Computed values

Crystal & Symmetry & Functional & Remark & Result \\
\hline
ZnGa4As4S & R3m & r2SCAN+rVV10 & - & Wulff shape flatness 1 \\
ScAlN2 & Pna21 & r2SCAN+rVV10 & - & Wulff shape flatness 1.034; ⟨γ⟩_Wulff 2.19 J/m^2; formation energy of a 5 nm nanoparticle -1.560 eV atom⁻¹ \\
LiNbO3-type FeScO3 & - & r2SCAN & - & Wulff shape flatness 1.05 \\
MnAu3(BrO3)6 & P-1 & r2SCAN & with most of the surface rearranged & Wulff shape flatness 1.93; Wulff area fraction of the main facet family 34 %; formation energy of a 5 nm nanoparticle 0.114 eV atom⁻¹ \\
CdGa6Te10 & C2 & r2SCAN+rVV10 & - & Wulff shape flatness 1.14; Wulff area fraction of the main facet family 18 %; ⟨γ⟩_Wulff 0.48 J/m^2 \\
Mg4ZnSe5 & R3m & r2SCAN+rVV10 & - & Wulff shape flatness 1; ⟨γ⟩_Wulff 0.607 J/m^2; Wadell sphericity of the Wulff polyhedron 0.90 \\
wurtzite CdTe & - & r2SCAN+rVV10 & - & Wulff shape flatness 1; ⟨γ⟩_Wulff 0.395 J/m^2 \\
Mg2CdZn2Se5 & Imm2 & r2SCAN+rVV10 & - & Wulff shape flatness 1.05 \\